Calculations on c-Si (Fd-3m) at a substitutional Ga doping level of 2.3×10²⁰ cm⁻³ (atomic fraction 0.463%) (periodic charge-neutral doping, pristine r2SCAN lattice constants, SOC not included) with TASK on r2SCAN geometries (remark: the same calculation in HSE06 missed its lab check) yield a hole optical mass from rigid-band filling of the pure host to the same carrier concentration of 0.305 m0 and a bare plasma frequency ω$_{p}$ of the pristine host under rigid-band p-type doping to the same carrier density of 1.02 eV.